First-principles data

Formula & Symmetry & Case & Functional & Ionization potential (IP) [eV] \\
\hline
AlAg2BO4 & I-4 & (101) facet, outermost layer BO, subsurface O, from the bulk band edges & DFT-HSE06 & 7.92 \\
Ir2Ba5O10 & C2221 & (010) facet, outermost layer Ba (out of Ba3Ir2), subsurface O, 4 O, Ba2Ir2 (out of Ba3Ir2) and 2 O, from the bulk band edges & DFT-r2SCAN & 2.78 \\
RuAuF6 & R-3 & (11-20) facet, outermost layer F, subsurface F, F and AuRu, from the bulk band edges & DFT-HSE06 & 8.58 \\
CuCaBaO3 & C2/m & (100) facet, outermost layer BaCaO2, subsurface Cu2O2, from the bulk band edges & DFT-r2SCAN & 2.46 \\
Sr3Ga3N5 & P-1 & (10-1) surface, ending in Sr over Ga, from the bulk band edges & DFT-HSE06 & 3.07 \\
scandium sesquiselenide (Sc2Se3) & C2/m & (10-1) facet, outermost layer Sc2Se3, subsurface Sc2Se3, from the bulk band edges & DFT-HSE06 & 5.68 \\
AgMo3O14P2 & P21/m & (10-1) facet, outermost layer Ag (out of AgMo), subsurface 2 O, Mo, O, O, O, O, Mo (out of AgMo) and P, from the bulk band edges & DFT-HSE06 & 6.60 \\
Cu3Nb2O8 & P-1 & (001) surface, ending in half a plane of Cu over O, from the bulk band edges & DFT-r2SCAN & 7.08 \\
ordered MgTe0.75S0.25 & Pmn21 & (110) facet, outermost layer Te, subsurface Mg and Te, from the bulk band edges & DFT-HSE06 & 6.52 \\
HfIn2CaO6 & R3 & (10-14) facet, outermost layer O, subsurface O and O, from the bulk band edges & DFT-HSE06 & 8.03 \\
ZnCa3O4 & P4/mmm & (210) facet, outermost layer CaZnO2, subsurface Ca2O2, from the bulk band edges & DFT-r2SCAN & 4.23 \\
aluminium cyclohexaphosphate (AlP3O9) & - & (010) facet, outermost layer O, subsurface PO3, from the bulk band edges & DFT-HSE06 & 10.63 \\